crystal  system  method  remark  result
the reaction CHCHCHC* → CCHCHC* + H* on Rh(100)  -  optB88-vdW//rev-vdW-DF2  the same calculation in rev-vdW-DF2 missed its lab check  barrier height from the adsorbed reactant to the transition state 0.41 eV
the reaction Ir(EtCp)(cod)* → Ir(EtCp)* + cod* on Ir(111) precovered with 3.7 CO per nm²  1.61 nm² cell, cod: 1,5-cyclooctadiene  optB88-vdW//rev-vdW-DF2  the same calculation in rev-vdW-DF2 missed its lab check on clean surfaces' barriers; the barrier may be too high, as the path starts above the reactants' lowest state; a lower path, on which other bonds change too, may exist; DFT didn't follow the whole path  barrier height from the adsorbed reactant to the transition state 1.93 eV; saddle-point energy with respect to the gaseous reactant 0.26 eV
the reaction CH3CH(CH3)OH* → CH3C(CH3)OH* + H* on Ru(0001) precovered with 0.6 cymene per nm²  1.59 nm² cell, cymene: p-cymene  rev-vdW-DF2  this method missed its lab check on clean surfaces' barriers  barrier height from the adsorbed reactant to the transition state 0.85 eV
cleavage of adsorbed CH3CH(CH3)OH to adsorbed CH3C(CH3)OH plus adsorbed H on Mo(110) precovered to 1.1 PhMe per nm²  slab cell with a surface area of 1.75 nm²  optB88-vdW//rev-vdW-DF2  the same calculation in rev-vdW-DF2 missed its lab check on clean surfaces' barriers  barrier height from the adsorbed reactant to the transition state 0.95 eV